First-principles data

With PBEsol, we obtain for the neutral point defect V$_\text{S}$ in Ti$_{7}$As$_{2}$S$_{2}$ [Imm2] (33-atom cell, from the pure elements) a defect formation enthalpy ΔH$_{f}$ of 4.88 eV.
With r2SCAN, we obtain for the point defect Ni$_\text{Rh}$ in B2 RhIn (25% Ni) a lattice parameter a of 3.189 angstrom, a ⟨d⟩ from the doped site to its 8 NNs of 2.762 angstrom and a per-atom volume change ΔV/V$_{0}$ of -1.405 %.
Calculations on a neutral H interstitial in NbTi5O12 [C2/m] (36-atom cell, from the pure elements) with MACE-MPA-0 (machine-learned potential) yield a defect formation enthalpy ΔH$_{f}$ of 0.34 eV.
With r2SCAN, we obtain for the neutral point defect Sn$_\text{Pb}$ (site 1 of 2) in Pb$_{3}$SnS$_{4}$ (lead tin sulfide) [Pmn2$_{1}$] (32-atom cell, from the pure elements) a defect formation enthalpy ΔH$_{f}$ of 0.51 eV.
Calculations on the point defect Pb$_\text{Ag}$ (next to 4 Ag, 5 Al and 4 Cu) in intermetallic Ag$_{3}$CuAl$_{3}$ [I4mm] (1 in 15) with r2SCAN+rVV10 yield an energy of substitution of 1.62 eV.
With r2SCAN, we obtain for the point defect Co$_\text{Ni}$ in IrNi$_{2}$Sb$_{6}$ (iridium nickel antimonide) [P$\bar{3}$1m] (1 in 6) a lattice parameter a of 6.659 angstrom, a c lattice constant of 5.053 angstrom, a ⟨d⟩ from the doped site to its 6 NNs of 2.497 angstrom and a per-atom volume change ΔV/V$_{0}$ of -0.108 %.
Calculations on a (110)-oriented intermetallic TiTa$_{2}$ surface [I4/mmm] (9.3 Å film) with vdW-DF-C09 yield a vacuum work function of 4.34 eV.
With PBEsol, we obtain for a neutral Pb vacancy in Zr2PbC [P63/mmc] (32-atom cell, from the pure elements) (remark: doubtful) a defect formation enthalpy ΔH$_{f}$ of 2.07 eV.
Calculations on the neutral point defect As$_\text{Al}$ (site 5 of 6) in Al$_{6}$AsSb$_{5}$ [Cm] (48-atom cell) with r2SCAN yield a computed maximum gap around the Fermi energy of 1.015 eV and a computed E$_{LUMO}$ − E$_{HOMO}$ of 1.015 eV.
Calculations on Pd substituting for Ca in K2NiF4-type Ca2SiO4 [I4/mmm] (10% Pd) with TPSSh yield a computed maximum gap around the Fermi energy of 2.852 eV, a computed E$_{LUMO}$ − E$_{HOMO}$ of 1.897 eV, a total spin magnetic moment of the cell of 2 Bohr magnetons and a largest local magnetic moment (spin contribution) of 1.322 Bohr magnetons.
With vdW-DF2, we obtain for the (100) face of Cr$_{2}$MnZnF$_{8}$ (chromium manganese zinc fluoride) [C2/m] (10.2 Å film) (remark: not the ground state; doubtful: it includes the strain energy of another functional's geometry) a surface energy σ of 0.56 J m⁻².
With r2SCAN+D3(BJ)-ATM, we obtain for KAt [Fm$\bar{3}$m] a formation energy per atom of -1.73 eV atom⁻¹.
Calculations on a neutral B vacancy in Pt2Ni3B2 [C2/m] (35-atom cell) with r2SCAN yield a density of electronic states g(E) within roughly 0.4 eV on either side of the Fermi level of 0.702 states/eV per atom.
Calculations on a (100)-oriented Zn$_{4}$O$_{3}$S surface [I$\bar{4}$2m] (7.2 Å film) with HSE12s yield an electron affinity (EA) of 3.97 eV.
With SCAN+rVV10, we obtain for FeB (iron boride) [I4$_{1}$/amd] a computed bandgap of 0.00 eV. Measurements on FeB (Pnma) find a band gap of 0 eV (a metal, no gap).
Calculations on Zn$_{2}$CdS$_{2}$Se [Cmc2$_{1}$] with HSE06 yield a computed bandgap of 2.57 eV.